Calculated properties

According to GGA-PBEsol, a neutral silicon vacancy defect (Vac_Si) (site 6 of 9) in ordered Ge0.1Si0.9 (R3m, #160) (calculated in a cell of 40 atoms) has an average nearest-neighbor outward relaxation at the defect site of -0.348 Å and a maximum host-atom displacement of 0.742 Å. According to MACE-MPA-0 (machine-learned potential), In2AlGaO6 (Cm) has an average volume per atom of 13 A^3/atom.